{"compound": "SnAg10Pt5", "space_group": "R-3m", "system": "(0001) face, slab: large", "method": "r2SCAN meta-GGA", "r²SCAN adsorption energy of H2O [eV]": -0.45, "r²SCAN adsorption energy of NH3 [eV]": -0.77, "E_ads(H2O) − E_ads(NH3) (r2SCAN) [eV]": 0.32}
{"compound": "PtCu6O8", "space_group": "Immm", "system": "(011) face, slab: large", "method": "r2SCAN meta-GGA", "r²SCAN adsorption energy of H2O [eV]": -1.38, "r²SCAN adsorption energy of NH3 [eV]": -2.03, "E_ads(H2O) − E_ads(NH3) (r2SCAN) [eV]": 0.66}